Simulation summary

[r²SCAN] La3MgIn2 [P-3m1]: phonon-limited resistivity at 300 K = 140.0 μΩ cm
[r²SCAN] Cu4Si [I4/m]: phonon-limited resistivity at 300 K = 5.7 μΩ cm
[PBEsol with spin–orbit coupling] WNiP [P-62m]: phonon-limited resistivity at 300 K = 110.0 μΩ cm
[r²SCAN] GaAuZr [P-6m2]: phonon-limited resistivity at 300 K = 55.0 μΩ cm